Formula, System, Theory, Spin population of the amido fragment from Hirshfeld analysis, Summed Hirshfeld spin population over the hfac ligand atoms, Minimum stockholder (Hirshfeld) spin population summed over C and O of one carbonyl ligand, Maximum Hirshfeld spin population on a single CO ligand
gaseous Ru(NH2)(hfac)(CO)2⁺, "doublet, cation of: amidodicarbonyl(hexafluoroacetylacetonato)ruthenium", ωB97X-D3(BJ), 0.64, 0.06, -0.01, 0.01